Simulation summary

compound	case	functional	remark	decadic logarithm of the unimolecular rate constant (s⁻¹) for reaction of the adsorbed complex at 100 °C	decadic logarithm of the unimolecular rate constant (s⁻¹) for reaction of the adsorbed complex at 200 °C	decadic logarithm of the unimolecular rate constant (s⁻¹) for reaction of the adsorbed complex at 300 °C	decadic logarithm of the unimolecular rate constant (s⁻¹) for reaction of the adsorbed complex at 400 °C
α-cristobalite SiO₂(101) surface with 4.9 single silanol groups/nm²	reaction O-H* + Si(OMe)4 → O-Si(OMe)3* + MeOH (first ligand exchange), lateral cell size 1.63 nm²	transition-state theory on rev-vdW-DF2//r²SCAN+rVV10	r2SCAN+rVV10 missed its lab check on barriers; a higher saddle may lie on the way	-0.1	2.3	3.9	5.0